Simulation summary

HSE06@PBE run on InAl7N8 (space group Cm) finished: computed Eg (direct) = 3.912 eV
PBE0 run on cesium lead chloride (CsPbCl3) (space group No. 140) finished: computed Eg (direct) = 3.590 eV
HSEsol run on MoWO6 (space group No. 99) finished: computed Eg (direct) = 1.137 eV
PBE0@PBE run on Rb3Sb2Cl9 (space group No. 150) finished: computed Eg (direct) = 3.784 eV